| Formula | System | Method | Remark | Maximum stable charge state [e] |
|---|---|---|---|---|
| Ge | hydrogen on a lattice site (H(Ge)) | HSE06 | this method missed its lab check | 0.00 |
| rhombohedral MoS2 | substitutional chlorine impurity at the sulfur site (Cl(S)), on the 3a site with 3 Mo neighbours at a mean 2.40 Å | r²SCAN+rVV10 with HSE06 band edges | this method missed its lab check | 1 |